r2SCAN predicts that an O atom (of a hydroxyl; neighbours Ga at 1.90 Å (which has 4 O), In at 2.17 Å (5 O); H at 0.981 Å; 0.98 Å from the defect) at interstitial H (charge +1; as a hydroxyl; nearest metals Ga at 2.5 Å, Ga at 2.6 Å, In at 2.6 Å, Ga at 2.9 Å and Zn at 3.1 Å) in amorphous InGaZnO$_4$ (a-InGaZnO$_4$) (remark: such values missed their lab check; a learned potential made the glass) has a C_Q (e²qQ/h) of ¹⁷O of 7.81 MHz and an EFG tensor asymmetry of 0.53.